CaMgSi2O6 with an amorphous structure, reaction Ca-O + H2O → Ca-OH + H-O of one molecule with one Ca-O bond, at one 2.36 Å bond picked as typical, with the attacked Ca bonded to 6 O, and the leaving O to 1 Si, 1 Mg and 1 Ca at angles of 104° and 129° to the bond, with the molecule beside it, before it reacts by r2SCAN+rVV10 (remark: a learned potential made the glass; other bonds change too) => net atomic charge on the attacked Ca (Bader) 1.66 e, atoms-in-molecules (AIM) net charge of the leaving oxygen -1.61 e, q_Bader(O of the molecule) -1.38 e, transferred-H Bader charge 0.64 e